We ran OFR2 on ZrTaNb6 [Amm2] and found that its DOS within ~0.4 eV of E_F is 1.450 states/eV per atom.
We ran MACE-MPA-0 (machine-learned potential) on a neutral Al vacancy (next to 1 Ag, 8 Al, 1 Cu and 2 W) in W2AgCuAl8 [P312] (36-atom cell, from the pure elements) and found that its energy of formation is 1.49 eV.
We ran PET-OMat-S (machine-learned potential) on Sr4BiBr5 [C2/m] and found that its frequency of the lowest Γ-point optical mode (negative values denote imaginary frequencies) is 30.53 cm⁻¹.
We ran rVV10 on an ultrathin sheet of Ga2Te5 [Cmc21] (layer count 1) and found that its heat of formation is -0.09 eV atom⁻¹.